r²SCAN predicts that a (231)-oriented tetragonal MnIr4 surface (I4/m) has a specific surface energy of 2.62 J/m2.
r²SCAN gives a (102)-oriented monoclinic V8MoCr2 surface (C2/m) a specific surface energy of 2.62 J/m2.
r²SCAN+rVV10 predicts that a (120)-oriented orthorhombic Cd4OS3 surface (Pmn21) has a specific surface energy of 0.60 J/m2.
r²SCAN gives the (20-1) surface of Mn2Fe3 (C2/c) a specific surface energy of 1.98 J/m2.